Computed values

tetragonal SnGe2Si in I-42d, #122
functional: r2SCAN
calculated least direct gap with spin-orbit coupling: 0.70 eV